Computed values

At the DFT-HSE06 level, GeSiCSn (Cc, #9) shows an a-axis lattice constant of 7.491 Å, a unit-cell edge length b of 7.491 Å, a c lattice constant of 6.155 Å, a D_calc of 5.419 g cm⁻³, an average distance from each atom to its closest neighbor of 2.116 Å and a conventional-cell β of 124.8 °.